crystal & symmetry & functional & remark & result \\
\hline
barium lanthanum niobium oxide (Ba2LaNbO6) & I4/m, No. 87 & r²SCAN & - & in-plane electron effective mass m*_ab 1.2 mₑ; c-axis electron effective mass 0.56 mₑ \\
CrRu4Al3 intermetallic & P4/mmm, No. 123 & r²SCAN & - & PDOS(E_F) of chromium 3d orbitals per eV per atom of Cr 0.67; PDOS(E_F) of ruthenium 4d orbitals per eV per atom of Ru 0.84; PDOS(E_F) of aluminum 3p orbitals per eV per atom of Al 0.15 \\
LaMg2GaSn intermetallic & I4mm, No. 107 & r²SCAN & - & Ga 4p electron count per atom (filled states) 3.0; barycentre of the filled part of the Ga 4p band referenced to the Fermi energy -2.20 eV; Sn 5s electron count per atom (filled states) 1.4; barycentre of the filled part of the Sn 5s band referenced to the Fermi energy -7.81 eV; Sn 5p electron count per atom (filled states) 3.5; barycentre of the filled part of the Sn 5p band referenced to the Fermi energy -2.51 eV \\
sodium terbium bismuth sulfide (Na3Tb2BiS6) & C2/m, No. 12 & r²SCAN & 4f levels left out & E above hull 0.0 meV per atom; mass per unit volume 4.70 g/cc; spin-orbit-corrected formation energy per atom -1.694 eV atom⁻¹ \\